Relaxed structures from a DFT study of interstitial Pt in GaAl3P4 (P-43m)

They can include metastable forms and reference structures, such as a clean host or a free molecule. Learned potentials proposed many of the starting structures, and made any amorphous part.

A periodic cell (Al18Ga6P24Pt), relaxed in r2SCAN:
49
Lattice="-5.4726 -5.4726 5.4726 -5.4726 5.4726 5.4726 -5.4726 0 -10.9453" pbc="T T T"
Ga -5.542 0.069 -10.862
Al -8.205 0.016 -8.209
P -6.76 1.301 -6.765
Al -8.208 -2.741 -5.487
Al -8.195 2.754 -5.478
Ga -5.409 -0.082 -5.402
P -12.241 -1.3 -4.169
P -9.562 -4.085 -4.082
P -6.851 -1.403 -4.084
P -9.561 1.384 -4.109
Al -10.947 -2.727 -2.725
Al -13.68 0.004 -2.733
Al -8.218 -0.002 -2.748
Al -2.723 -0.002 -2.731
Al -10.949 2.727 -2.733
P -6.848 -4.106 -1.366
P -9.578 -1.362 -1.37
P -4.087 -1.398 -1.387
P -12.305 1.36 -1.36
P -6.851 1.374 -1.393
P -9.555 4.077 -1.373
P -15.122 -1.286 -1.293
Ga -5.537 -0.081 -0.07
Al -8.224 -2.743 -0.008
Ga -10.931 0.002 0.001
Al -8.195 2.725 0.008
P -4.176 1.301 1.289
P -9.563 -4.104 1.385
P -12.303 -1.355 1.361
P -6.861 -1.398 1.38
P -1.387 -1.379 1.389
P -9.569 1.366 1.371
P -6.835 4.108 1.364
Al -10.942 -2.727 2.731
Al -5.467 -2.746 2.738
Al -13.676 -0.007 2.738
Al -8.211 -0.003 2.739
Al -10.942 2.709 2.738
Al -5.462 2.752 2.727
Pt -2.749 2.743 2.751
P -6.858 -4.088 4.11
P -9.583 -1.364 4.108
P -4.09 -1.369 4.084
P -6.836 1.381 4.081
Ga -5.408 0.062 5.403
Al -8.219 -2.721 5.479
Ga -10.947 0.003 5.47
Al -8.203 2.722 5.475
P -9.578 1.365 6.839

A periodic cell (Al18Ga6P24Pt, charge +2), relaxed in HSE06:
49
Lattice="-5.4726 -5.4726 5.4726 -5.4726 5.4726 5.4726 -5.4726 0 -10.9453" pbc="T T T"
P -6.914 1.303 -6.792
Al -8.067 -2.598 -5.688
Ga -5.404 0.018 -5.517
Al -8.252 2.702 -5.446
P -10.009 -4.07 -4.122
P -9.595 1.335 -4.104
P -4.098 1.331 -4.082
P -6.839 -1.347 -4.034
Pt -8.1 -3.412 -3.353
Al -10.954 2.7 -2.782
Al -8.258 0.016 -2.693
Al -2.725 -0.022 -2.741
Al -5.476 2.67 -2.728
Al -11.147 -2.643 -2.623
P -12.307 1.337 -1.421
P -6.859 1.35 -1.357
P -9.605 4.031 -1.359
P -6.821 -4.017 -1.319
P -9.635 -1.36 -1.339
P -4.081 -1.336 -1.338
Al -8.264 -2.707 0.044
Ga -10.977 0.026 0.041
Ga -5.496 -0.009 0.011
Al -8.203 2.696 0.022
P -12.283 -1.453 1.352
P -6.87 -1.365 1.372
P -1.404 -1.386 1.388
P -9.57 1.355 1.386
P -4.127 1.36 1.362
P -6.851 4.09 1.358
Al -5.518 -2.745 2.709
Al -8.203 -0.002 2.748
Al -2.787 -0.005 2.717
Al -5.487 2.711 2.725
Al -10.827 2.749 2.769
Al -13.491 -0.248 2.909
P -6.871 -4.095 4.086
P -9.565 -1.415 4.06
P -4.172 -1.37 4.085
P -6.849 1.365 4.106
P -4.088 4.066 4.074
Ga -5.579 5.333 5.336
Al -8.239 -2.757 5.478
Ga -10.874 -0.113 5.487
Ga -5.513 -0.002 5.486
Al -8.214 2.723 5.458
P -6.923 -1.341 6.834
P -9.622 1.398 6.806
Al -8.277 0.03 8.178

A periodic cell (Al18Ga6P24Pt, charge +1, net moment 1 μB), relaxed in HSE06:
49
Lattice="-5.4726 -5.4726 5.4726 -5.4726 5.4726 5.4726 -5.4726 0 -10.9453" pbc="T T T"
Al -8.232 0.073 -8.17
P -9.525 -1.419 -6.858
P -6.819 1.395 -6.817
Al -8.175 -2.76 -5.47
Ga -5.448 0.035 -5.456
Al -8.108 2.786 -5.446
Ga -10.786 -0.24 -5.303
P -9.57 -4.071 -4.095
P -12.345 -1.406 -4.06
P -6.819 -1.365 -4.132
P -9.493 1.465 -3.989
Al -13.655 0.049 -2.755
Al -10.921 -2.736 -2.703
Al -5.469 -2.713 -2.744
Al -8.155 -0.046 -2.732
Al -2.76 0.036 -2.725
Al -10.97 2.811 -2.702
P -6.839 -4.063 -1.381
P -9.567 -1.344 -1.368
P -4.157 -1.305 -1.374
P -12.296 1.378 -1.379
P -6.876 1.417 -1.39
P -9.578 4.154 -1.366
P -15.045 -1.283 -1.342
Al -8.206 -2.72 -0.008
Ga -10.927 0.033 -0.014
Ga -5.513 0.062 -0.028
Al -8.23 2.771 -0.016
P -6.816 -1.365 1.341
P -9.582 1.404 1.348
P -4.092 1.392 1.324
P -6.881 4.172 1.336
P -9.571 -4.061 1.378
P -12.287 -1.297 1.388
P -1.405 -1.308 1.391
Al -8.265 -0.06 2.633
Al -5.414 2.853 2.568
Al -10.953 -2.711 2.73
Al -5.485 -2.732 2.738
Al -13.683 0.04 2.744
P -7.131 1.521 3.947
P -6.851 -4.078 4.093
P -9.59 -1.345 4.098
Pt -5.191 2.079 4.926
Al -8.214 -2.719 5.431
Ga -10.952 0.045 5.445
Ga -5.5 -5.401 5.5
Al -8.307 2.84 5.506
P -9.595 1.383 6.848

A periodic cell (Al18Ga6P24Pt), relaxed in HSE06:
49
Lattice="-5.4726 -5.4726 5.4726 -5.4726 5.4726 5.4726 -5.4726 0 -10.9453" pbc="T T T"
P -6.845 1.392 -6.866
Ga -5.408 0.073 -5.553
Al -8.226 -2.721 -5.465
Al -8.211 2.729 -5.468
P -9.659 -4.176 -4.185
P -6.769 -1.294 -4.181
P -9.58 1.363 -4.105
Al -10.936 -2.723 -2.753
Al -2.754 -0.001 -2.752
Pt -8.192 -2.749 -2.738
Al -5.485 -2.724 -2.722
Al -13.667 -0.001 -2.724
Al -8.211 -0.007 -2.738
Al -10.942 2.73 -2.737
Al -5.48 2.729 -2.735
P -4.111 -1.36 -1.367
P -12.329 1.391 -1.362
P -6.843 1.362 -1.368
P -9.564 4.099 -1.384
P -9.654 -1.297 -1.299
Al -8.194 -2.722 -0.011
Ga -5.471 0.007 0.001
Al -8.211 2.73 -0.006
Ga -11.015 0.071 0.079
P -9.566 -4.081 1.36
P -12.332 -1.375 1.386
P -6.836 -1.36 1.365
P -9.577 1.392 1.391
P -4.096 1.363 1.367
P -6.854 4.073 1.392
Al -5.475 -2.73 2.736
Al -13.683 0.013 2.737
Al -8.211 -0.002 2.732
Al -2.739 -0.003 2.74
Al -5.474 2.705 2.737
P -6.858 -4.105 4.078
P -9.553 -1.398 4.095
P -4.115 -1.36 4.108
P -6.854 1.364 4.105
P -4.094 4.075 4.081
P -12.233 1.291 4.189
Ga -5.547 5.385 5.398
Al -8.193 -2.749 5.479
Ga -5.48 0.008 5.471
Al -8.229 2.726 5.464
Ga -10.871 -0.09 5.55
P -6.839 -1.361 6.837
P -6.868 4.073 6.85
P -9.563 1.37 6.866

A periodic cell (Al18Ga6P24Pt, charge -1, net moment 1 μB), relaxed in HSE06:
49
Lattice="-5.4726 -5.4726 5.4726 -5.4726 5.4726 5.4726 -5.4726 0 -10.9453" pbc="T T T"
Al -8.208 -0.008 -8.205
P -6.833 1.41 -6.889
Ga -5.392 0.104 -5.57
Al -8.195 2.726 -5.465
Al -8.234 -2.712 -5.42
P -9.681 -4.21 -4.21
P -6.749 -1.251 -4.204
P -12.297 -1.365 -4.099
P -9.574 1.366 -4.103
Al -10.885 -2.716 -2.754
Al -2.765 -0.006 -2.762
Pt -8.198 -2.741 -2.737
Al -5.534 -2.719 -2.721
Al -13.658 -0.006 -2.713
Al -8.21 -0.026 -2.738
Al -10.94 2.732 -2.73
Al -5.481 2.73 -2.744
P -4.126 -1.363 -1.373
P -6.848 1.366 -1.372
P -9.554 4.112 -1.398
P -9.671 -1.25 -1.275
P -12.347 1.419 -1.347
Al -8.188 -2.713 -0.056
Ga -5.473 0.005 -0.002
Al -8.227 2.727 -0.01
Ga -11.032 0.106 0.098
P -9.548 -4.054 1.344
P -12.341 -1.363 1.397
P -6.838 -1.363 1.361
P -9.588 1.409 1.415
P -4.092 1.356 1.363
P -6.859 4.054 1.4
Al -5.475 -2.736 2.736
Al -8.213 -0.006 2.732
Al -13.682 0.056 2.735
Al -5.473 2.698 2.736
P -6.862 -4.128 4.067
P -9.537 -1.417 4.099
P -4.115 -1.362 4.112
P -6.854 1.357 4.108
P -4.09 4.057 4.074
P -12.21 1.257 4.212
Ga -5.562 5.35 5.381
Al -8.175 -2.755 5.482
Ga -5.479 0.005 5.475
Al -8.247 2.719 5.46
Ga -10.859 -0.125 5.567
P -6.884 4.054 6.846
P -9.56 1.347 6.877

A periodic cell (Al18Ga6P24Pt, charge -2), relaxed in HSE06:
49
Lattice="-5.4726 -5.4726 5.4726 -5.4726 5.4726 5.4726 -5.4726 0 -10.9453" pbc="T T T"
Al -8.203 -0.013 -8.198
P -6.824 1.436 -6.915
P -9.585 -1.367 -6.823
Ga -5.371 0.141 -5.598
Ga -10.949 0.004 -5.464
Al -8.184 2.725 -5.459
Al -8.238 -2.704 -5.364
P -9.718 -4.254 -4.25
P -6.713 -1.198 -4.241
P -12.281 -1.368 -4.087
P -9.566 1.364 -4.095
Al -10.826 -2.711 -2.757
Al -2.782 -0.009 -2.775
Al -5.483 2.734 -2.752
Pt -8.203 -2.746 -2.735
Al -5.589 -2.713 -2.721
Al -8.207 -0.067 -2.742
Al -13.643 -0.009 -2.696
Al -10.935 2.734 -2.721
P -4.143 -1.368 -1.381
P -6.855 1.363 -1.382
P -9.537 4.128 -1.416
P -12.362 1.45 -1.329
P -9.699 -1.196 -1.243
Al -8.18 -2.704 -0.109
Ga -5.475 0.005 -0.007
Al -8.238 2.726 -0.017
Ga -11.05 0.142 0.122
P -9.531 -4.023 1.327
P -6.84 -1.367 1.354
P -12.353 -1.347 1.411
P -4.087 1.347 1.36
P -9.596 1.433 1.439
P -6.866 4.036 1.412
Al -5.476 -2.738 2.738
Al -8.219 -0.011 2.728
Al -13.681 0.111 2.73
Al -5.474 2.686 2.736
P -6.869 -4.148 4.054
P -9.521 -1.435 4.104
P -6.859 1.349 4.111
P -4.089 4.038 4.064
P -12.177 1.215 4.246
Ga -5.585 5.312 5.358
Al -8.156 -2.761 5.488
Al -8.268 2.71 5.459
Ga -10.843 -0.162 5.592
P -6.904 4.034 6.845
P -9.556 1.324 6.893

A periodic cell (Al18Ga6P24Pt, charge +4), relaxed in HSE06:
49
Lattice="-5.4726 -5.4726 5.4726 -5.4726 5.4726 5.4726 -5.4726 0 -10.9453" pbc="T T T"
P -6.81 -1.352 -9.534
P -6.837 1.369 -6.817
Al -8.393 -2.591 -5.628
Ga -5.456 0.009 -5.471
Al -8.253 2.745 -5.503
P -9.481 -4.121 -4.108
P -6.841 -1.486 -4.107
P -12.292 -1.364 -4.086
P -9.578 1.363 -4.102
P -4.105 1.368 -4.101
Al -8.207 0.005 -2.757
Al -10.954 -2.751 -2.736
Al -2.685 0.045 -2.733
Al -10.946 2.717 -2.735
Al -5.294 -2.59 -2.578
P -9.488 -1.452 -1.458
P -6.851 1.367 -1.393
P -3.995 -1.26 -1.27
P -12.372 1.377 -1.287
P -9.658 4.021 -1.289
Ga -10.814 -0.156 -0.158
Al -8.203 -2.757 -0.001
Ga -5.48 0.035 0.022
Al -8.202 2.725 -0.009
P -6.874 -1.355 1.334
P -6.87 4.108 1.349
P -12.322 -1.288 1.373
Pt -12.328 1.388 1.381
P -9.668 1.371 1.378
P -4.106 1.388 1.369
Al -5.516 -2.737 2.697
Al -2.734 0.038 2.718
Al -5.503 2.718 2.705
Al -10.91 -2.725 2.771
Al -8.239 -0.052 2.764
Al -13.802 -0.14 2.884
P -4.217 -1.263 4.005
P -12.263 1.363 4.018
P -6.792 -4.088 4.138
P -9.542 -1.417 4.121
P -6.892 1.383 4.067
P -4.122 4.057 4.071
Ga -5.454 5.395 5.417
Al -8.179 -2.757 5.503
Ga -10.864 -0.084 5.486
Ga -5.53 0.045 5.468
Al -8.163 2.739 5.505
P -9.573 1.387 6.839
Al -8.263 -0.059 8.204

A periodic cell (Al18Ga6P24Pt, charge +3, net moment 1 μB), relaxed in HSE06:
49
Lattice="-5.4726 -5.4726 5.4726 -5.4726 5.4726 5.4726 -5.4726 0 -10.9453" pbc="T T T"
P -6.84 -1.382 -9.519
P -6.875 1.364 -6.791
Al -8.434 -2.635 -5.566
Ga -5.472 -0.009 -5.474
Al -8.262 2.764 -5.472
P -9.633 -4.12 -4.097
P -6.843 -1.491 -4.105
P -12.331 -1.345 -4.074
P -9.582 1.37 -4.071
Al -8.198 -0.01 -2.751
Al -2.695 0.04 -2.759
Al -11.023 -2.748 -2.721
Al -10.962 2.713 -2.693
P -9.52 -1.451 -1.461
P -6.812 1.363 -1.423
P -3.998 -1.287 -1.304
P -9.63 4.023 -1.287
P -12.375 1.37 -1.247
Ga -10.745 -0.103 -0.092
Al -8.191 -2.761 -0.043
Ga -5.463 0.024 0.003
Al -8.132 2.73 -0.025
P -9.572 -4.102 1.34
P -6.843 -1.385 1.311
P -6.83 4.13 1.336
P -12.324 -1.271 1.373
Pt -12.336 1.383 1.375
P -9.506 1.368 1.366
P -4.105 1.383 1.369
Al -10.898 -2.709 2.735
Al -5.508 -2.748 2.702
Al -8.161 -0.048 2.749
Al -2.748 0.026 2.733
Al -5.489 2.73 2.711
Al -13.855 -0.093 2.832
Al -10.729 2.83 2.825
P -4.217 -1.282 4.034
P -12.262 1.359 3.981
P -6.829 -4.09 4.117
P -9.523 -1.397 4.089
P -6.856 1.384 4.089
P -4.146 4.077 4.105
Ga -10.858 -0.057 5.448
Ga -5.519 5.411 5.445
Al -8.193 -2.746 5.496
Ga -5.52 0.042 5.496
Al -8.174 2.728 5.502
P -9.572 1.378 6.842
Al -8.272 -0.039 8.242

A periodic cell (Al18Ga6P24Pt, charge +2, net moment 2 μB), relaxed in HSE06 with forces of up to 0.13 eV/Å left:
49
Lattice="-5.4726 -5.4726 5.4726 -5.4726 5.4726 5.4726 -5.4726 0 -10.9453" pbc="T T T"
P -6.904 1.341 -6.834
Al -8.225 -2.751 -5.63
Ga -5.408 0.054 -5.571
Al -8.255 2.7 -5.465
P -9.76 -4.117 -4.104
P -6.863 -1.253 -4.094
P -4.138 1.339 -4.075
P -9.623 1.36 -4.106
Pt -7.84 -3.177 -3.152
Al -10.986 2.719 -2.769
Al -11.057 -2.705 -2.698
Al -2.748 -0.013 -2.731
Al -8.28 0.053 -2.695
Al -5.509 2.698 -2.721
P -9.624 -1.373 -1.351
P -12.332 1.332 -1.412
P -6.866 1.358 -1.351
P -9.604 4.044 -1.366
P -4.12 -1.358 -1.342
P -6.862 -4.11 -1.228
Ga -10.991 0.008 0.018
Ga -5.511 -0.009 0.015
Al -8.202 2.718 0.016
Al -8.274 -2.707 0.073
P -12.317 -1.429 1.344
P -6.865 -1.373 1.385
P -1.408 -1.381 1.369
P -9.566 1.335 1.356
P -4.128 1.348 1.36
P -6.867 4.093 1.38
Al -5.508 -2.754 2.728
Al -13.684 -0.171 2.719
Al -2.776 -0.013 2.719
Al -10.819 2.719 2.73
Al -5.495 2.699 2.722
Al -8.204 -0.004 2.751
P -6.864 -4.11 4.099
P -9.564 -1.418 4.062
P -4.159 -1.363 4.09
P -6.859 1.365 4.108
P -4.097 4.056 4.064
Ga -5.55 5.34 5.353
Al -8.233 -2.766 5.478
Ga -10.855 -0.135 5.521
Ga -5.517 -0.008 5.481
Al -8.227 2.713 5.467
P -6.889 -1.376 6.829
P -9.612 1.372 6.83
Al -8.25 -0.012 8.176

A periodic cell (Al18Ga6P24Pt, charge +2), relaxed in DD-RSH-CAM:
49
Lattice="-5.4726 -5.4726 5.4726 -5.4726 5.4726 5.4726 -5.4726 0 -10.9453" pbc="T T T"
P -6.917 1.305 -6.794
Al -8.071 -2.599 -5.685
Ga -5.405 0.019 -5.515
Al -8.253 2.702 -5.445
P -10.007 -4.073 -4.123
P -9.592 1.337 -4.101
P -4.094 1.336 -4.078
P -6.838 -1.35 -4.032
Pt -8.095 -3.415 -3.357
Al -10.955 2.699 -2.782
Al -8.257 0.015 -2.694
Al -2.724 -0.021 -2.741
Al -5.477 2.671 -2.729
Al -11.147 -2.646 -2.627
P -12.311 1.34 -1.421
P -6.862 1.352 -1.36
P -9.605 4.028 -1.361
P -6.821 -4.016 -1.322
P -9.633 -1.365 -1.343
P -4.074 -1.336 -1.338
Al -8.264 -2.708 0.043
Ga -10.976 0.025 0.041
Ga -5.497 -0.009 0.011
Al -8.204 2.696 0.022
P -12.286 -1.453 1.355
P -6.873 -1.367 1.375
P -1.407 -1.39 1.394
P -9.567 1.357 1.389
P -4.125 1.363 1.364
P -6.854 4.087 1.36
Al -5.518 -2.744 2.708
Al -8.203 -0.002 2.748
Al -2.787 -0.005 2.717
Al -5.487 2.712 2.725
Al -10.823 2.751 2.771
Al -13.495 -0.245 2.908
P -6.874 -4.09 4.083
P -9.563 -1.417 4.057
P -4.171 -1.371 4.082
P -6.851 1.367 4.103
P -4.084 4.064 4.071
Ga -5.582 5.33 5.334
Al -8.239 -2.757 5.478
Ga -10.874 -0.111 5.487
Ga -5.513 -0.002 5.488
Al -8.212 2.723 5.459
P -6.928 -1.344 6.837
P -9.619 1.402 6.809
Al -8.278 0.031 8.178

A periodic cell (Al18Ga6P24Pt, charge +1, net moment 1 μB), relaxed in DD-RSH-CAM:
49
Lattice="-5.4726 -5.4726 5.4726 -5.4726 5.4726 5.4726 -5.4726 0 -10.9453" pbc="T T T"
Al -8.23 0.072 -8.171
P -9.525 -1.419 -6.861
P -6.824 1.4 -6.819
Al -8.178 -2.759 -5.471
Ga -5.45 0.036 -5.456
Al -8.109 2.79 -5.445
Ga -10.791 -0.237 -5.305
P -9.569 -4.07 -4.094
P -12.351 -1.408 -4.058
P -6.823 -1.368 -4.13
P -9.491 1.467 -3.99
Al -13.652 0.055 -2.756
Al -10.923 -2.736 -2.705
Al -5.469 -2.713 -2.744
Al -8.158 -0.046 -2.733
Al -2.76 0.036 -2.725
Al -10.969 2.811 -2.704
P -6.842 -4.061 -1.384
P -15.036 -1.284 -1.352
P -9.566 -1.349 -1.37
P -4.154 -1.307 -1.375
P -12.295 1.384 -1.38
P -6.88 1.419 -1.394
P -9.576 4.152 -1.368
Al -8.206 -2.72 -0.007
Ga -10.925 0.034 -0.013
Ga -5.513 0.064 -0.027
Al -8.231 2.771 -0.016
P -6.817 -1.367 1.344
P -4.09 1.395 1.33
P -6.885 4.167 1.339
P -9.568 -4.059 1.38
P -12.288 -1.298 1.391
P -1.407 -1.311 1.392
P -9.577 1.406 1.354
Al -8.263 -0.061 2.638
Al -5.416 2.853 2.572
Al -10.953 -2.711 2.73
Al -5.485 -2.732 2.738
Al -13.683 0.04 2.743
P -7.126 1.517 3.95
P -6.853 -4.077 4.091
P -9.588 -1.35 4.097
Pt -5.19 2.08 4.927
Al -8.214 -2.722 5.432
Ga -10.953 0.044 5.445
Ga -5.497 -5.405 5.496
Al -8.305 2.837 5.505
P -9.593 1.386 6.849

A periodic cell (Al18Ga6P24Pt), relaxed in DD-RSH-CAM:
49
Lattice="-5.4726 -5.4726 5.4726 -5.4726 5.4726 5.4726 -5.4726 0 -10.9453" pbc="T T T"
P -6.85 1.39 -6.868
Al -8.226 -2.721 -5.471
Ga -5.412 0.068 -5.548
Al -8.208 2.731 -5.468
P -9.654 -4.169 -4.179
P -6.776 -1.298 -4.173
P -9.578 1.372 -4.104
Al -10.944 -2.722 -2.751
Al -2.752 -0.001 -2.751
Pt -8.193 -2.748 -2.737
Al -5.478 -2.725 -2.723
Al -13.67 -0.001 -2.721
Al -8.211 0.004 -2.738
Al -10.944 2.732 -2.736
Al -5.478 2.731 -2.736
P -4.102 -1.366 -1.369
P -12.332 1.391 -1.365
P -6.846 1.371 -1.37
P -9.563 4.098 -1.388
P -9.646 -1.301 -1.306
Al -8.196 -2.721 -0.003
Ga -5.471 0.005 -0.002
Al -8.215 2.732 -0.006
Ga -11.009 0.067 0.073
P -9.563 -4.082 1.364
P -12.331 -1.376 1.387
P -6.838 -1.363 1.371
P -9.571 1.39 1.394
P -4.094 1.367 1.368
P -6.856 4.07 1.393
Al -5.475 -2.733 2.735
Al -13.682 0.009 2.736
Al -8.21 -0.003 2.736
Al -2.739 -0.003 2.736
Al -5.475 2.705 2.736
P -6.859 -4.105 4.076
P -9.553 -1.4 4.095
P -4.112 -1.363 4.1
P -6.855 1.367 4.105
P -4.094 4.07 4.08
P -12.24 1.297 4.184
Ga -5.541 5.391 5.401
Al -8.194 -2.75 5.475
Ga -10.878 -0.085 5.545
Ga -5.479 0.004 5.472
Al -8.228 2.724 5.469
P -6.849 -1.365 6.84
P -6.868 4.073 6.849
P -9.562 1.367 6.868

A periodic cell (Al18Ga6P24Pt, charge -1, net moment 1 μB), relaxed in DD-RSH-CAM:
49
Lattice="-5.4726 -5.4726 5.4726 -5.4726 5.4726 5.4726 -5.4726 0 -10.9453" pbc="T T T"
Al -8.209 -0.007 -8.206
P -6.841 1.408 -6.887
Ga -5.397 0.098 -5.566
Al -8.198 2.729 -5.465
Al -8.229 -2.716 -5.429
P -9.673 -4.202 -4.203
P -6.758 -1.259 -4.194
P -12.304 -1.368 -4.097
P -9.574 1.372 -4.1
Al -10.896 -2.72 -2.752
Al -2.76 -0.005 -2.757
Pt -8.199 -2.743 -2.737
Al -5.525 -2.722 -2.723
Al -13.662 -0.006 -2.716
Al -8.21 -0.016 -2.738
Al -10.943 2.733 -2.729
Al -5.478 2.733 -2.744
P -4.118 -1.368 -1.375
P -12.346 1.412 -1.352
P -6.847 1.372 -1.374
P -9.554 4.107 -1.398
P -9.662 -1.259 -1.286
Al -8.192 -2.716 -0.047
Ga -5.47 0.003 -0.002
Al -8.224 2.729 -0.009
Ga -11.025 0.1 0.092
P -9.548 -4.06 1.351
P -12.339 -1.366 1.395
P -6.84 -1.366 1.364
P -9.581 1.408 1.413
P -4.09 1.361 1.367
P -6.861 4.056 1.402
Al -5.475 -2.735 2.735
Al -13.681 0.048 2.735
Al -8.213 -0.007 2.733
Al -5.475 2.701 2.736
P -6.861 -4.122 4.068
P -9.537 -1.415 4.099
P -4.112 -1.366 4.108
P -6.859 1.361 4.104
P -4.091 4.057 4.071
P -12.219 1.267 4.204
Ga -5.557 5.356 5.384
Al -8.178 -2.753 5.481
Ga -5.48 0.003 5.474
Al -8.243 2.721 5.464
Ga -10.864 -0.119 5.563
P -6.885 4.058 6.848
P -9.559 1.35 6.876

A periodic cell (Al18Ga6P24Pt, charge -2), relaxed in DD-RSH-CAM:
49
Lattice="-5.4726 -5.4726 5.4726 -5.4726 5.4726 5.4726 -5.4726 0 -10.9453" pbc="T T T"
Al -8.205 -0.011 -8.201
P -6.829 1.431 -6.911
P -9.581 -1.37 -6.829
Ga -5.374 0.135 -5.592
Ga -10.95 0.001 -5.466
Al -8.185 2.727 -5.46
Al -8.235 -2.709 -5.371
P -9.711 -4.247 -4.241
P -6.725 -1.205 -4.232
P -12.288 -1.372 -4.087
P -9.566 1.369 -4.094
Al -10.835 -2.715 -2.754
Al -2.777 -0.01 -2.77
Al -5.48 2.734 -2.753
Pt -8.205 -2.748 -2.735
Al -5.583 -2.715 -2.724
Al -8.207 -0.056 -2.74
Al -13.649 -0.009 -2.701
Al -10.94 2.733 -2.721
P -4.137 -1.374 -1.383
P -6.854 1.37 -1.38
P -9.539 4.122 -1.416
P -9.689 -1.206 -1.253
P -12.363 1.441 -1.335
Al -8.184 -2.708 -0.102
Ga -5.473 0.002 -0.006
Al -8.237 2.728 -0.015
Ga -11.046 0.137 0.116
P -9.53 -4.03 1.333
P -12.351 -1.351 1.41
P -6.843 -1.37 1.359
P -9.592 1.429 1.437
P -4.088 1.353 1.365
P -6.865 4.039 1.411
Al -5.475 -2.738 2.737
Al -8.218 -0.01 2.729
Al -13.68 0.104 2.733
Al -5.475 2.693 2.736
P -6.871 -4.142 4.054
P -9.521 -1.433 4.102
P -6.86 1.354 4.107
P -4.088 4.04 4.065
P -12.182 1.225 4.239
Ga -5.583 5.318 5.36
Al -8.162 -2.759 5.486
Al -8.261 2.714 5.46
Ga -10.843 -0.155 5.588
P -6.902 4.038 6.847
P -9.552 1.331 6.89

A periodic cell (Al18Ga6P24Pt, charge +4), relaxed in DD-RSH-CAM:
49
Lattice="-5.4726 -5.4726 5.4726 -5.4726 5.4726 5.4726 -5.4726 0 -10.9453" pbc="T T T"
P -6.812 -1.356 -9.53
P -6.84 1.372 -6.82
Al -8.395 -2.591 -5.628
Ga -5.456 0.008 -5.471
Al -8.25 2.747 -5.503
P -9.481 -4.118 -4.104
P -6.843 -1.488 -4.105
P -12.293 -1.367 -4.085
P -9.573 1.366 -4.101
Al -8.207 0.004 -2.757
Al -10.954 -2.75 -2.734
Al -2.685 0.045 -2.733
Al -10.945 2.713 -2.734
Al -5.293 -2.589 -2.577
P -9.485 -1.455 -1.46
P -6.851 1.371 -1.399
P -3.989 -1.262 -1.271
P -12.377 1.382 -1.29
P -9.656 4.016 -1.291
Ga -10.815 -0.154 -0.157
Al -8.204 -2.757 -0.002
Ga -5.48 0.035 0.02
Al -8.203 2.722 -0.011
P -6.876 -1.359 1.335
P -9.574 -4.103 1.374
P -12.326 -1.289 1.377
Pt -12.331 1.391 1.384
P -9.666 1.376 1.383
P -4.102 1.391 1.371
P -6.874 4.104 1.352
Al -5.516 -2.737 2.696
Al -2.733 0.038 2.719
Al -5.503 2.717 2.705
Al -10.908 -2.722 2.768
Al -8.241 -0.054 2.761
Al -13.802 -0.139 2.885
P -4.216 -1.264 4.001
P -12.264 1.367 4.018
P -6.794 -4.086 4.136
P -9.539 -1.42 4.119
P -6.897 1.386 4.061
P -4.12 4.053 4.068
Ga -5.453 5.393 5.418
Al -8.179 -2.757 5.503
Ga -10.864 -0.084 5.487
Ga -5.53 0.046 5.467
Al -8.161 2.739 5.506
P -9.569 1.389 6.844
Al -8.261 -0.06 8.205

A periodic cell (Al18Ga6P24Pt, charge +3, net moment 1 μB), relaxed in DD-RSH-CAM:
49
Lattice="-5.4726 -5.4726 5.4726 -5.4726 5.4726 5.4726 -5.4726 0 -10.9453" pbc="T T T"
P -6.842 -1.387 -9.514
P -6.878 1.367 -6.794
Al -8.435 -2.632 -5.565
Ga -5.472 -0.009 -5.474
Al -8.26 2.764 -5.472
P -9.63 -4.117 -4.093
P -6.844 -1.492 -4.104
P -12.333 -1.349 -4.073
P -9.577 1.373 -4.069
Al -8.198 -0.01 -2.751
Al -2.695 0.041 -2.759
Al -11.023 -2.747 -2.72
Al -10.962 2.71 -2.692
P -9.517 -1.454 -1.465
P -6.814 1.367 -1.427
P -3.993 -1.288 -1.304
P -9.629 4.019 -1.288
P -12.381 1.374 -1.248
Ga -10.748 -0.104 -0.094
Al -8.192 -2.761 -0.044
Ga -5.463 0.025 0.002
Al -8.134 2.728 -0.025
P -9.569 -4.1 1.342
P -6.846 -1.388 1.313
P -6.834 4.126 1.338
P -12.328 -1.274 1.377
Pt -12.339 1.385 1.377
P -9.507 1.371 1.369
P -4.102 1.385 1.372
Al -10.898 -2.707 2.733
Al -5.509 -2.748 2.701
Al -8.164 -0.048 2.746
Al -2.748 0.026 2.732
Al -5.49 2.73 2.71
Al -13.854 -0.094 2.834
Al -10.729 2.832 2.826
P -4.216 -1.283 4.03
P -12.262 1.361 3.981
P -6.831 -4.088 4.115
P -9.52 -1.401 4.086
P -6.86 1.386 4.084
P -4.143 4.074 4.102
Ga -10.857 -0.058 5.449
Ga -5.518 5.41 5.446
Al -8.193 -2.746 5.496
Ga -5.52 0.044 5.496
Al -8.173 2.727 5.503
P -9.568 1.381 6.847
Al -8.27 -0.04 8.243
